DFT results

Crystal; Functional; Remark; Result
amorphous 29.9Al2O3–50.7ZnO–19.4In2O3 (mol%); r²SCAN+rVV10; a learned potential made the glass; "harmonic heat capacity (100 K) 0.208 J/(g K); harmonic heat capacity (150 K) 0.311 J/(g K); harmonic heat capacity (200 K) 0.395 J/(g K); harmonic heat capacity (250 K) 0.459 J/(g K); harmonic heat capacity (300 K) 0.507 J/(g K); harmonic heat capacity (400 K) 0.571 J/(g K)"
Ta40W40Si20 metallic glass; r2SCAN meta-GGA; a learned potential made the glass; "harmonic heat capacity (500 K) 0.160 J/(g K); harmonic heat capacity (600 K) 0.161 J/(g K)"
a-Si92H8 (2.414 g/cc); r²SCAN+rVV10; a learned potential made the glass; "harmonic heat capacity (500 K) 0.856 J/(g K); harmonic heat capacity (600 K) 0.882 J/(g K)"
a-Sb15Si15Se70; r²SCAN+rVV10; a learned potential made the glass; "harmonic heat capacity (100 K) 0.213 J/(g K); harmonic heat capacity (150 K) 0.254 J/(g K); harmonic heat capacity (200 K) 0.276 J/(g K); harmonic heat capacity (250 K) 0.289 J/(g K); harmonic heat capacity (300 K) 0.298 J/(g K); harmonic heat capacity (400 K) 0.307 J/(g K)"
amorphous 74.2HfO2–13.8Ta2O5–11.9Al2O3 (mol%); r²SCAN+rVV10; a learned potential made the glass; "harmonic heat capacity (500 K) 0.362 J/(g K); harmonic heat capacity (600 K) 0.376 J/(g K)"
Fe61B34W5 metallic glass; r2SCAN meta-GGA; a learned potential made the glass; "harmonic heat capacity (500 K) 0.490 J/(g K); harmonic heat capacity (600 K) 0.502 J/(g K)"
Co75B20W5 metallic glass; r2SCAN meta-GGA; a learned potential made the glass; "harmonic heat capacity (500 K) 0.423 J/(g K); harmonic heat capacity (600 K) 0.431 J/(g K)"
Zr65Ni35 metallic glass; r2SCAN meta-GGA; a learned potential made the glass; "harmonic heat capacity (100 K) 0.221 J/(g K); harmonic heat capacity (150 K) 0.265 J/(g K); harmonic heat capacity (200 K) 0.284 J/(g K); harmonic heat capacity (250 K) 0.294 J/(g K); harmonic heat capacity (300 K) 0.299 J/(g K); harmonic heat capacity (400 K) 0.305 J/(g K)"